Formula & Case & Functional & Remark & Result \\
\hline
O3 adsorbed on hydroxylated monoclinic ZrO2(001), with 7.5 bridging OH per nm² & coverage 0.93 per nm², intact & RPBE-D3//r2SCAN+rVV10 & not checked against measurements & energy of adsorption, negative when adsorption is favorable -0.35 eV \\
C2H4 adsorbed on bare monoclinic HfO2(001) & coverage 0.95 per nm², intact & rev-vdW-DF2//r2SCAN+rVV10 & the surface is metastable, as it has a lower form; a bond of the surface opens & energy of adsorption, negative when adsorption is favorable -0.93 eV \\
Rh(100) with adsorbed CH₂C(OH)CHCO & - & RPBE//rev-vdW-DF2 & the same calculation in rev-vdW-DF2 missed its lab check & Ead (negative = bound) -1.68 eV; formation energy relative to CH₄(g), H₂O(g) and H₂(g) 5.82 eV \\
HCOOH adsorbed on Ir(111) precovered with 3.9 CO per nm² & 1.03 nm² cell & optB88-vdW//rev-vdW-DF2 & the same calculation in rev-vdW-DF2 missed its lab check on clean surfaces & Ead (negative = bound) -0.70 eV; ΔE_ads relative to the clean surface (positive = weaker adsorption) 0.05 eV \\